ordered Ga0.125Al0.875N (Cm), As replacing N, ordered alloy, 2a site coordinated by 3 Al and 1 Ga at an average distance of 1.91 Å | HSE06 (remark: a further charge may be stable; a charge may not be stable) | most positive thermodynamically stable charge state 6 e
alpha-quartz silica (P3_221), N in an interstitial position, total magnetic moment 0 μB for q = +1 and 1 μB for q = 0 | HSE06 (remark: such barriers missed their lab check, and real ones can be far lower) | Marcus barrier height for electron trapping at the defect with charge +1 2.44 eV | Eb,p (classical, CC diagram, q = 0 before capture) 0.12 eV | Marcus barrier for hole capture in charge state 0 0.08 eV
unsupported (100) nanosheet comprising 6 cationic layers of m-HfO2 (P21/c), 2-by-1 cell, both faces clean | LDA on r2SCAN+rVV10 geometries (remark: not checked against measurements) | E_surf (mean of both faces) 2.03 J m⁻² | energy difference E − Em (m: bulk monoclinic P21/c phase) 575.5 meV per cation | absolute electrostatic potential energy difference between the vacuum regions on either side of the slab 0.00 eV
CO⁺ + Pt(CO) + 2e⁻ fragmentation channel of gas-phase Pt(CO)2 under electron impact | r2SCAN-D4//ωB97X-D3(BJ) (remark: not checked against measurements) | minimum energy thermochemically required for the reaction at 0 K 16.13 eV
Si-Si cleavage reaction between F⁻(aq) and the Si(SiH3)(OH)F-SiH3 cluster model of silicon, 1 M etchant, 3 more waters treated explicitly, associative channel | r2SCAN-D4/SMD//B3LYP-D4 (remark: this method missed its lab check; in ωB97M-V/SMD it lies below a neighboring minimum, so is no barrier from that side) | free energy of the Si–F bond-forming transition state TS1 relative to the isolated reactants at 25 °C 8.4 kJ mol⁻¹
Si-Si bond-breaking attack of HF2⁻(aq) on the Si(OH)3-SiH3 cluster model of silicon, 1 M etchant, 6 more waters treated explicitly, associative channel | ωB97M-V/C-PCM//B3LYP-D4 (remark: this method missed its lab check) | reactant-complex free energy at 25 °C, referenced to the free reactants 9.2 kJ mol⁻¹ | free energy of the Si–F bond-forming transition state TS1 relative to the isolated reactants at 25 °C 60.6 kJ mol⁻¹ | Gibbs energy of the addition intermediate at 25 °C measured from the isolated reactants 49.2 kJ mol⁻¹ | ΔG(TS2) vs. separated reactants (Si–Si cleavage, 2 H transfers, 25 °C) 65.2 kJ mol⁻¹ | ΔGPC relative to isolated reactants (T = 25 °C) -111.5 kJ mol⁻¹
bare copper(111), reaction MoO2Br2 → MoO2Br* + Br*, 0.88 nm² supercell, gas pressure 10 Pa | transition-state theory on rev-vdW-DF2//r2SCAN+rVV10 (remark: this method missed its lab check on sticking probabilities; a structure isn't fully relaxed; an unconfirmed saddle; with estimated vibrations) | log10 of the rate constant from the adsorbed state in s⁻¹ at 250 °C 12.6 | log10 kr (reverse reaction, kr in s⁻¹) at 250 °C 8.4 | lg(rf / s⁻¹) per site, reverse reaction excluded, T = 250 °C 4.1
gas-phase abstraction Pt(MeCp)(CH3)3 + OH → Pt(MeCp)(CH2)(CH3)2 + H2O | PBE0-D3(BJ)//ωB97X-D3(BJ) (remark: the same calculation in ωB97M-V missed its lab check on transition metals' reaction enthalpies) | ΔrH(298 K) -76.0 kJ mol⁻¹
amorphous SiO2 film between (111)-oriented platinum electrodes, Pt atom (bonded to 1 Si at 2.29 Å and 9 Pt at 2.69 to 3.01 Å; 0.3 Å outside the electrode's outer plane) in a stack | r2SCAN ΔSCF (remark: atoms' shifts narrowly missed their lab check; one small model of the interface; the stack has a lower, rebuilt form) | Pt 4f core-level shift relative to the mean binding energy inside the electrode 0.27 eV
Cu2O(100) surface bearing 5.6 bridging OH groups per nm², representing the native oxide of copper, full inhibitor layer of acetic acid (bound by AcOH + OH* → C2H3O2* + H2O), lateral cell area 1.43 nm², 5.6 molecules per square nanometre | HSE06-D3(BJ)//r2SCAN+rVV10 (remark: r2SCAN+rVV10 missed its lab check on layers' densities and losses) | layer-averaged reaction energy per molecule -0.22 eV | ΔE for re-adding the most weakly bound molecule to the layer -0.07 eV
silicon, vanadium in an interstitial position, ground-state configuration in each charge state | HSE06 (remark: the spin is unsure) | (0/+) CTL above the VBM 0.98 eV | dε(+1/0)/dP, referenced to the VBM -18 meV/GPa | linear pressure coefficient of E_CBM − ε(+1/0) 1 meV/GPa
amorphous In-Ga-Zn oxide (In:Ga:Zn = 5:1:3), In atom (with a share of the trapped electrons; neighbours O at 2.10, 2.23 and 2.26 Å; nearest metal Zn at 2.55 Å; 2.17 Å from the defect) at an O vacancy holding one H (charge -1; as H on metal; the missing O was bonded to 2 In, 1 Ga and 1 Zn; nearest metals Ga at 2.0 Å, In at 2.2 Å, In at 2.2 Å, Zn at 2.3 Å and In at 3.4 Å) | HSE06 ΔSCF on r2SCAN geometries (remark: not checked against measurements; a learned potential made the glass; it may ionize in a larger cell; metals trap two of the electrons, and in HSE06 such forms are almost never as stable as charge +1; without the cell's charged background, about 0.2 eV higher per unit of positive charge) | ΔEB(In 3d) with respect to the pristine-film In average -0.54 eV
InGaZnO4 (amorphous), O atom (neighbours In at 2.16 Å (which has 4 O), Zn at 2.16 Å (5 O), In at 2.17 Å (5 O), In at 2.37 Å (6 O); 2.69 Å from the defect) at an O vacancy holding one H (charge +1; as H on metal; the missing O was bonded to 3 In and 1 Zn; nearest metals Zn at 1.9 Å, In at 2.0 Å, In at 2.4 Å, In at 2.4 Å and Ga at 3.5 Å) | r2SCAN (remark: not checked against measurements; a learned potential made the glass; without the cell's charged background, about 0.2 eV higher per unit of positive charge; with the core hole its sign may differ) | O 1s binding energy shift in the initial-state approximation, relative to the O mean in the pristine film 0.59 eV | O 1s BE shift (initial state only, same atom, defective minus pristine) 0.47 eV
TiCl4 on the GaN(0001) surface with 3/4 ML NH2 and 1/4 ML NH3 on the top Ga atoms, molecular adsorption, coverage 0.95 nm⁻² | RPBE-D3//r2SCAN+rVV10 (remark: not checked against measurements; the slab has an unscreened polarization field) | energy of adsorption, negative when adsorption is favorable -0.44 eV
AlN(10-10) fully covered with Al-NH2 and N-H groups (one NH2 per top Al, one H per top N), C atom (in C9H24HfN3; bonded to 3 H and N; one of 3 alike) of the adsorbed product of the step N-H* + Hf(NEtMe)4 → N-Hf(NEtMe)3* + HNEtMe, surface concentration Γ = 1.08 nm⁻² | r2SCAN+rVV10 (remark: the product may have lower forms) | min. C-H bond distance 1.09 Å | longest C–H bond 1.10 Å | C–N bond length 1.45 Å | vertical position with respect to the top non-H surface atom prior to adsorption 4.2 Å
the Σ99 (557)[1-10] symmetric tilt grain boundary in diamond-cubic Ge | HSE06 (remark: not checked against measurements; a lower structure may exist; may depend on the cell's size) | σGB (grain boundary energy) 0.386 J m⁻²
gaseous FeCp(OH)⁺, quartet, cation of: (cyclopentadienyl)(hydroxo)iron | ωB97X-D3(BJ) (remark: a ground state's spin is unsure) | zero-point energy 2.611 eV
amorphous Si3N4 film surface with NH2 and NH site densities of 4.3 and 4.3 nm⁻², respectively, reaction N-H* + Ru(dmbd)(CO)3 → N-Ru(CO)3(dmbd·H)* (Ru(dmbd)(CO)3 = tricarbonyl(2,3-dimethylbutadiene)ruthenium), 1.16 nm² supercell, gas pressure 10 Pa | transition-state theory on r2SCAN+rVV10 (remark: this method missed its lab check on sticking probabilities; a lower path may exist; its edge-sharing tetrahedra may be unusually reactive; one patch of a glass that a learned potential made; the product can fall back, so it assumes a further step that takes 1 s; the slab has a lower form; with estimated vibrations) | log10 of the net rate per site in s⁻¹ at 150 °C, ignoring competing reactions -19.9 | log10 of the net rate per site in s⁻¹ at 250 °C, ignoring competing reactions -18.7 | log10 of the net rate per site in s⁻¹ at 350 °C, ignoring competing reactions -17.8 | log10 of the net rate per site in s⁻¹ at 450 °C, ignoring competing reactions -17.2
titanium nitride (Fm-3m), triaxial tension, σ1 = σ2 = σ3 | PBEsol (remark: past the first instability in r2SCAN) | mean stress σm in hydrostatic tension at 6% mean normal strain 36.1 GPa | mean stress σm in hydrostatic tension at 8% mean normal strain 42.3 GPa | mean stress σm in hydrostatic tension at 10% mean normal strain 46.4 GPa | mean stress σm in hydrostatic tension at 12% mean normal strain 49.0 GPa | mean stress σm in hydrostatic tension at 14% mean normal strain 50.5 GPa | mean stress σm in hydrostatic tension at 16% mean normal strain 51.0 GPa
amorphous SiO2 capped with amorphous Al2O3, O atom (bonded to 3 Al at 1.73 to 1.91 Å; 2.2 Å from the defect's centre; 5.2 Å into the amorphous Al2O3 from the interface) at an O vacancy (charge 0; 4.4 Å into the amorphous Al2O3 from the interface) in a stack | PBEsol ΔSCF on HSE06 geometries (remark: atoms' shifts narrowly missed their lab check; one small model of the interface; includes a wider rearrangement of the stack; atoms move off their sites) | O 1s core-level shift relative to the same atom in the defect-free structure -0.55 eV | O 1s chemical shift due to initial-state effects, relative to the same atom in the defect-free system -0.24 eV | final-state component of the O 1s CLS vs. the same atom in the defect-free cell -0.31 eV
zinc selenide, Br replacing Se, μi = μi(pure element) for every species | rev-vdW-DF2 with HSE06 band edges (remark: not checked against measurements) | midgap formation energy 0.26 eV | q minimizing the formation energy E_f(q) at EF = Eg/2 above the VBM 1 e
step TaH(CH3)3Cl* + H* → Ta(CH3)3Cl* + H2* on Al3Ta(110) with Al termination | r2SCAN+rVV10//rev-vdW-DF2 (remark: the same calculation in rev-vdW-DF2 missed its lab check; the saddle is only one stage's, and another may be higher; DFT didn't follow the whole path) | ETS − EIS, with the reactants adsorbed separately as the initial state 0.94 eV
gaseous [BeEt2]2 | PBE0-D3(BJ) | molecular dipole 1.69 D | energy of the highest-lying occupied molecular orbital -7.00 eV | computed E_gap (HOMO-LUMO) 6.49 eV | E_ZPE 692.1 kJ mol⁻¹ | S° at T = 298 K 507 J/(mol K) | ω of the strongest IR band (harmonic) 730 cm-1
indium arsenide (F-43m), 60° perfect dislocation, Burgers vector 1/2⟨110⟩, line along ⟨110⟩, glide plane (111), core structure: glide set, with a 5/7 ring and a single period, dipole array with cores 21 Å apart | r2SCAN (remark: not checked against measurements) | elastic energy prefactor Kb²/(4π) of the dislocation line 0.345 eV/Å | excess volume per unit length, mean of the As and In cores 0.3 Å³/Å
ordered Hf0.5Zr0.5O2 (Pc), N replacing O, polar orthorhombic phase, Hf and Zr in alternate (001) planes, charge 0, spin 1/2, on the O site with 2 Hf and 1 Zr at a mean 2.11 Å, about C1 symmetry, nucleus: O with 2 Hf at 2.04 to 2.16 Å and 1 Zr at 2.15 Å, 2.67 Å from the atom with the most spin | HSE06 (remark: this charge is never the stable one) | a_iso(¹⁷O) -15.1 MHz | A_dip(¹⁷O) (A∥ = A_iso + 2A_dip) -7.50 MHz | ¹⁷O quadrupole coupling constant 1.73 MHz | η_EFG 0.39 | Voronoi atomic spin population ρ 0.043 electrons | s contribution to the site's PAW-sphere spin magnetisation 0.002 electrons
crystalline InAs (F-43m) containing 6.25 Sc_In impurities per hundred In sites (1.1×10²¹ cm⁻³), periodic doping, neutral charge state, lattice vectors held at pristine r2SCAN+rVV10 values, SOC off | r2SCAN (remark: not checked against measurements) | CB group velocity divided by that of the pristine host, corrected for supercell folding and taken at the level one electron per impurity atom would reach 0.90 | spectral weight retained by the unfolded CB at the energy that one electron per dopant would fill it to 66 % | Sc character of the CB (at EF for 1 e⁻ per dopant) 15 % | projected weight of the undoped conduction band on the atom to be replaced, at the level one electron per dopant would reach 3.4 %
HF-induced Si–Cl bond rupture in SiCl2(OH)-Cl in aqueous media, 1 M etchant, 3 more waters treated explicitly, associative channel | PBE0-D3(BJ)/SMD//B3LYP-D4 (remark: this method missed its lab check) | reactant-complex free energy at 25 °C, referenced to the free reactants 10.6 kJ mol⁻¹ | free energy of TS1 with respect to the isolated reactants at 25 °C (Si–F formation with 2 H transfers) 48.7 kJ mol⁻¹ | Gibbs energy of the addition intermediate at 25 °C measured from the isolated reactants 1.6 kJ mol⁻¹ | Gibbs energy at 25 °C of the second transition state, where the silicon–chlorine bond breaks, referenced to infinitely separated reactants 5.8 kJ mol⁻¹ | ΔGPC relative to isolated reactants (T = 25 °C) -29.4 kJ mol⁻¹
gas-phase reaction Sc2(N(CH3)2)6 → 2 Sc(N(CH3)2)3 | optB88-vdW//PBE0-D3(BJ) (remark: not checked against measurements) | 298 K dissociation enthalpy 244.9 kJ mol⁻¹
amorphous indium gallium zinc oxide with an atomic ratio of In:Ga:Zn = 3:1:2, O atom (neighbours Ga at 1.89 Å (which has 4 O), Ga at 1.90 Å (3 O), Zn at 2.05 Å (4 O), Zn at 2.37 Å (4 O); 2.36 Å from the defect) at an O vacancy (charge 0; the missing O was bonded to 1 In, 1 Ga and 2 Zn; nearest metals Ga at 1.7 Å, In at 1.9 Å, Zn at 2.4 Å, Zn at 2.9 Å and Zn at 2.9 Å) | LAK ΔSCF on r2SCAN geometries (remark: not checked against measurements; a learned potential made the glass; includes a lasting rearrangement of the glass) | ΔEB(O 1s) with respect to the pristine-film O average 0.58 eV
aqueous conversion of [Zn(C2H4NO2)(OH)(H2O)3] (octahedral, singlet, ligand bound by 1 amine N and 1 carboxyl O) to [Zn(C2H4NO2)(OH)(H2O)] (tetrahedral, singlet, ligand bound by 1 amine N and 1 carboxyl O), balanced by liquid water; ligand, in any protonation state: glycinate | r2SCAN-D4/SMD//B3LYP-D4 with no outer waters (remark: not checked against measurements) | standard-state Gibbs free energy change (25 °C) -10.6 kJ mol⁻¹
single O adsorbate per surface cell on the (010) surface of MnP-type PtSi, surface unit cell of area 134 Å² | r2SCAN + Boltzmann transport (remark: this method missed its lab check on pure metals) | 1 - p (0 for a specular surface) 0.708 | (ρ_film − ρ0)·t/2 for a thick film with two identical surfaces, averaged over current directions 20.60 μΩ cm nm | dρ/d(1/t) per surface in the thick-film limit, J ∥ [100] 20.28 μΩ cm nm | dρ/d(1/t) per surface in the thick-film limit, J ∥ [001] 20.91 μΩ cm nm | diffuse electron scattering cross section per defect 53.6 Å² | Δ(ρt) relative to the clean surface, per defect per nm² 15.60 μΩ cm nm
w-AlN:B with B at 8.33% of cation sites, filling adjacent (0001) cation layers successively, fully relaxed Al44B4N48 supercell | r2SCAN+rVV10 | effective number of nearest neighbors of Al 4.0 | average bond length lav of Al 1.883 Å | effective number of nearest neighbors of B 3.6 | average bond length lav of B 1.622 Å | effective number of nearest neighbors of N 3.7 | average bond length lav of N 1.844 Å